According to HSE06, a neutral Sc-on-Ga antisite in Sc₃Co₂Ga intermetallic in No. 123 (relative to the pure elements, supercell of 24 atoms) (remark: doubtful: it includes the strain energy of another functional's geometry) has a ΔEf of 2.86 eV.

At the GGA-PBEsol level, a neutral Ga-on-Al antisite (site 4 of 5) in GaAl5P2As4 in P3m1 (48-atom cell, from the pure elements) shows a ΔEf of 0.34 eV.

At the HSE06 level, a neutral P vacancy (site 1 of 4) in InGa5P6 in Pmm2 (24-atom cell, from the pure elements) (remark: doubtful: it includes the strain energy of another functional's geometry) shows a ΔEf of 3.91 eV.

At the r²SCAN level, a neutral In vacancy (next to 3 Ca, 6 In and 3 Pd) in CaPdIn4 in P21/m (24-atom cell, from the pure elements) shows a ΔEf of 1.59 eV.

At the HSE06 level, a neutral Si-on-Ni antisite in SrNi2Si2 in I4/mmm (25-atom cell, from the pure elements) (remark: doubtful: it includes the strain energy of another functional's geometry) shows a ΔEf of 0.31 eV.

According to r²SCAN+rVV10, neutral interstitial Ca in potassium calcium tin sulfide (K₂CaSn₂S₄) in No. 12 (relative to the pure elements, supercell of 27 atoms) (remark: doubtful: it includes the strain energy of another functional's geometry) has a ΔEf of -1.71 eV.

According to AM05, a neutral In monovacancy (site 8 of 8) in ordered InP₀.₃₇₅As₀.₂₅Sb₀.₃₇₅ in No. 8 (relative to the pure elements, supercell of 48 atoms) (remark: doubtful: it includes the strain energy of another functional's geometry) has a ΔEf of 3.07 eV.

At the r²SCAN+SOC level, a neutral As vacancy (4-fold site) in LaCuCdAs2 in P3m1 (45-atom cell, from the pure elements) (remark: doubtful: it includes the strain energy of another functional's geometry) shows a ΔEf of 2.76 eV.

At the HSE06 level, neutral interstitial Ba in ordered Ba₀.₇₅Ca₀.₂₅Te in No. 13 (relative to the pure elements, supercell of 32 atoms) (remark: doubtful: it includes the strain energy of another functional's geometry) shows a ΔEf of 1.89 eV.

At the HSE06 level, neutral H at an interstitial site in lanthanum hafnium oxide (La₂HfO₅) in No. 63 (relative to the pure elements, supercell of 48 atoms) (remark: doubtful: it includes the strain energy of another functional's geometry) shows a ΔEf of 1.64 eV.

According to r²SCAN, neutral interstitial S in CuSbSnS₄ in No. 74 (relative to the pure elements, supercell of 28 atoms) has a ΔEf of 1.13 eV.

At the HSE06 level, a neutral In-on-Ga antisite (site 3 of 5) in ordered In₀.₂₅Ga₀.₆₂₅Al₀.₁₂₅P in No. 156 (relative to the pure elements, supercell of 48 atoms) (remark: doubtful: it includes the strain energy of another functional's geometry) shows a ΔEf of 0.39 eV.

According to MACE-MPA-0 (machine-learned potential), a neutral Cr monovacancy in CrPt intermetallic in No. 123 (32-atom cell, Cr-rich growth conditions) (remark: not the ground state) has a ΔEf of 0.89 eV.

At the vdW-DF-cx level, a neutral vanadium monovacancy in perovskite potassium vanadium trifluoride (relative to the pure elements, supercell of 40 atoms) (remark: not the ground state; doubtful: it includes the strain energy of another functional's geometry) shows a ΔEf of -1.59 eV.

At the TM level, neutral interstitial Mg in Mg₂Zr₄CN in No. 164 (relative to the pure elements, supercell of 32 atoms) (remark: doubtful: it includes the strain energy of another functional's geometry) shows a ΔEf of 1.10 eV.

According to PET-OMAD-S (machine-learned potential), a neutral Cu-on-In antisite in Pd₄Cu₃In₂ intermetallic in No. 12 (relative to the pure elements, supercell of 36 atoms) has a ΔEf of 1.05 eV.